In<sub>2</sub>S<sub>3</sub> analogue of monolayer α-In<sub>2</sub>Se<sub>3</sub>, fixed-cell homogeneous polarization reversal path at a biaxial strain of -2% / r2SCAN (remark: not checked against measurements; rough) / barrier out of a deeper well on the path: 60 meV per 5-atom cell